DFT results

We ran optB88-vdW on rev-vdW-DF2 geometries on an ordered monolayer of the alkyne C20H38 (R-C≡CH → RCC* + ½ H2, R = octadecyl) on clean Cu(100) (molecules packed at 3.94 per nm², 1 to a cell) (remark: not checked against measurements; noisy by about 0.05 eV) and found that its substrate workfunction (WF) before SAM deposition is 4.82 eV.